Simulation summary

Calculations on Mg2Y3Au3Zn(010) (Amm2, #38) (film thickness 13.0 Å) with DFT (r2SCAN) yield a density of states within about 0.2 eV of the Fermi energy of 0.796 states/eV per atom.

Calculations on In3Ga2AlAs6 (C2, #5) with r2SCAN+D4 yield a formation enthalpy of -0.42 eV/atom.

Calculations on neutral antisite Nb on the W sublattice (site 2 of 3) in TaNb4W5 (P4/mmm, #123) (40-site supercell, all Δμ = 0 relative to the elemental phases) with r2SCAN+rVV10 yield a formation energy E_f of 0.18 eV.

Calculations on CoNi3Cu2(100) (Pmn21, #31) (film thickness 4.9 Å) with HSE03 yield a calculated band gap E_g of 0.00 eV.

With DFT (PBEsol), we obtain for Y2TaNbO8 (P2, #3) a θ_D^el of 479.1 K.

With hybrid DFT (HSE06), we obtain for La2PtPdAsP (Cm, #8) a calculated band gap E_g of 0.00 eV.

Calculations on Fe2CrCSn (P4/mmm, #123) with DFT (PBEsol) yield a density of states within about 0.4 eV of the Fermi energy of 0.919 states/eV per atom, a spin polarization ratio near the Fermi energy of -18.23 %, a polycrystalline shear modulus in the Voigt-Reuss-Hill approximation of 114.5 GPa, a polycrystalline Young's modulus (Hill) of 288.0 GPa, a c11 of 364.2 GPa and a c12 of 71.31 GPa.

With vdW-DF2, we obtain for the neutral N self-interstitial in Hf5ZrN6 (R32, #155) (48-site supercell, all Δμ = 0 relative to the elemental phases) (remark: doubtful: it includes the strain energy of another functional's geometry) a formation energy E_f of 3.75 eV.

Calculations on Al-site Ta in orthorhombic perovskite scandium aluminate (12.5% Ta-doped) with hybrid DFT (HSE06) yield a unit-cell edge length a of 5.263 angstrom, a b lattice parameter of 7.246 angstrom, a c-axis lattice parameter of 4.997 angstrom, an average distance from the dopant site to its 6 nearest neighbors of 2.057 angstrom and a relative change in volume per atom of 3.016 %.

With DFT (r2SCAN), we obtain for BaSrAgB2S6 (Cm, #8) a density of states within about 0.4 eV of the Fermi energy of 0.131 states/eV per atom.

With hybrid DFT (HSE06), we obtain for Cu2C2N2SeS (Pm) a direction-averaged hole mass m_h (harmonic mean) of 0.606 m₀ and an energy of mixing ΔE_mix (reference states: CuCNS and CuCNSe, both in space group R3m) of 1.778 meV per atom.

Calculations on Si at a substitutional site in face-centered cubic rhodium metal (site fraction 1/27) with PET-OMAD-S (machine-learned potential) yield a substitution energy E_sub of -1.53 eV.